First-principles data

At the LDA level, Mg₂CdI₆ (space group C2/m, no. 12) (remark: doubtful: it includes the strain energy of another functional's geometry) shows an E_f of -1.25 eV/atom.

According to HSE12s, LaLuP₂ (space group P4/mmm, no. 123) has a calculated band gap of 0.00 eV.

According to LDA, Co₃Pd₂ (space group P3̄m1, no. 164) has a magnetic moment per atom of 0.00 μ_B/atom.

According to GGA-PBEsol, B19 TiPt (space group Pmma) has a power reflection coefficient at 589 nm of 49.29 %, a 589 nm extinction coefficient of 2.736, a refractive index n (λ = 193 nm) of 1.567 and a 193 nm extinction coefficient of 2.445.

At the r²SCAN level, rhombohedral Ba₂BiSbO₆ (+0.5% biaxial strain in the (0001) plane) shows an onset of the high-absorption region (α ≥ 10/μm) of 3.269 eV, a power reflection coefficient at 589 nm of 16.11 %, a refractive index n (λ = 589 nm) of 2.341, a 589 nm extinction coefficient of 0.000, a refractive index n (λ = 193 nm) of 2.159 and a 193 nm extinction coefficient of 0.851.

According to LAK, Mo2Au (space group I4/mmm) (at 20 GPa) has a density of states within about 0.2 eV of the Fermi energy of 0.605 states/eV per atom and a ⟨v_F⟩ of 6.176 10⁵ m/s.

According to EAM (force field), Ti₂FePt₉ (space group P4/mmm, no. 123) (remark: not the ground state) has a G_H of 57.39 GPa, an E_Hill of 159.4 GPa, a C11 of 300.5 GPa, a C12 of 220.2 GPa, a C13 of 212.3 GPa and a C33 of 270.0 GPa.

According to r²SCAN-L, Cr3Pd4 (space group I4/mmm) has a volume of 13.6 A^3/atom.